Simulation summary

[DFT (PBEsol)] In₅NAs₃Sb (#160), 2 GPa: calculated band-gap energy = 0.00 eV
[PET-MAD-S 1.6 (machine-learned potential)] CuScHf (#107) (remark: without LO-TO splitting): highest-frequency Γ mode without LO–TO splitting = 204 cm^-1
[DFT (PBEsol)] Sc3Te2Se (P-3m1): volumetric mass density = 5.694 g/cm3, average nearest-neighbor distance ⟨dNN⟩ = 2.787 Å, lattice parameter along the a axis = 3.990 Å, length of lattice vector c = 9.924 Å, average distance from the Sc site to its 6 nearest neighbors = 2.841 Å
[PET-OMat-S (machine-learned potential)] V₄S₃O₃ (#5): lowest zone-center optical phonon frequency (negative if imaginary) = -32.15 cm^-1
[DFT (PBEsol)] SnNa₂GeCl₆ (#146): incompressibility = 10 GPa
[PET-OMat-S (machine-learned potential)] GaSc₃N₄ (#47), (010)-plane biaxial strain: +2.4%: atomic volume = 11.5 A^3/atom
[DFT (PBEsol)] silver aluminium telluride (AgAlTe₂) (#115): elastic stiffness coefficient c13 = 43.16 GPa, elastic stiffness coefficient c33 = 66.90 GPa, elastic stiffness coefficient c44 = 21.75 GPa, ν_VRH = 0.353, polycrystalline P-wave velocity = 3.653 km/s, vt (polycrystal) = 1.742 km/s
[PET-MAD-S 1.6 (machine-learned potential)] V₅Nb (#164) (remark: without LO-TO splitting): highest-frequency Γ mode without LO–TO splitting = 244 cm^-1
[DFT (PBEsol)] AlNiSc (#194): formation energy per atom = -0.56 eV atom⁻¹
[PBEsol+D3(BJ)] Hg₃MgS₂Te₂ (#160), (0001)-plane biaxial strain: +2%, cell clamped out of plane: calculated band-gap energy = 0.00 eV
[DFT (r2SCAN)] GaCuHf₄ (#97): volumetric mass density = 12.39 g/cm3, average nearest-neighbor distance ⟨dNN⟩ = 2.724 Å, lattice parameter along the a axis = 6.789 Å, length of lattice vector c = 4.928 Å, average distance from the Hf site to its 15 nearest neighbors = 3.199 Å
[hybrid DFT (HSE06)] GaPd₂In (#63): atomic volume = 16.1 A^3/atom
[vdW-DF3-opt2] SnWTa₂Se₈ (#156): DOS near EF (about ±0.4 eV) = 0.514 states/eV per atom
[rev-vdW-DF2] HfTeH₂ (#160): formation energy per atom = -0.51 eV atom⁻¹
[RPA@r²SCAN] Sn₂NiAgPd (#156): formation energy per atom = -0.24 eV atom⁻¹
[DFT (r2SCAN)] YCsS₂ (#166): atomic volume = 29.2 A^3/atom